Simulation summary

[HSE] MgZn3Se4 in P-43m, P on Se's site, an ordered alloy: distance between P and its nearest neighbor Zn in the +1 charge state = 2.34 Å, distance of the P atom from the lattice site, charge +1 = 0.87 Å, distance between P and its nearest neighbor Zn in the 0 charge state = 2.35 Å, distance of the P atom from the lattice site, charge 0 = 0.17 Å, distance between P and its nearest neighbor Zn in the -1 charge state = 2.30 Å, distance of the P atom from the lattice site, charge -1 = 0.03 Å